DFT results

crystal	symmetry	case	functional	remark	result
monoclinic SbScSe2Te	Cm, No. 8	-	HSE06+D3(BJ)	-	formation energy -1.03 eV/atom
monoclinic HgIn2Se2Te2	C2, No. 5	-	LDA	-	volume 30.7 Å³/atom
orthorhombic LaYAg2	Amm2, No. 38	-	PBEsol	-	bulk modulus 60 GPa
LiBeSb	F-43m	-	PET-MAD-S 1.6 (machine-learned potential)	-	formation energy -0.24 eV/atom
trigonal TiMoCN	P-3m1, No. 164	-	HSE06	-	density of states within about 0.2 eV of the Fermi level 0.427 states/eV per atom
tetragonal Cs2NbOF5	I4mm, No. 107	-	MACE-MPA-0 (machine-learned potential)	-	shear modulus (Hill average) 3.17 GPa; Young's modulus (Hill average) 8.73 GPa; elastic constant C11 14.33 GPa; elastic constant C12 10.29 GPa; elastic constant C13 9.78 GPa; elastic constant C33 19.04 GPa
Z-phase TaCrN	-	-	MACE-MPA-0 (machine-learned potential)	without LO-TO splitting	highest zone-center phonon frequency 406 cm-1
Sc4P3S	Cmmm	-	rMS-RPBEl	-	calculated band gap 0.00 eV
La4CuIn	P4/mmm	-	HSE06	doubtful: it relaxed to a cell whose proportions differ from the given one's by over 8%	lowest optical phonon at the zone centre (negative if imaginary) 35.70 cm⁻¹
tetragonal AgLiHgSiS4	I-4, No. 82	lattice fixed to that of AgLiHgSiSe4	AM05	-	calculated band gap 0.66 eV
tetragonal Ta3HfV2C6	P4mm, No. 99	-	r²SCAN	-	volume 10.7 Å³/atom
orthorhombic ordered Si0.375Ge0.625	Pmm2, No. 25	-	HSE06	-	calculated band gap 0.94 eV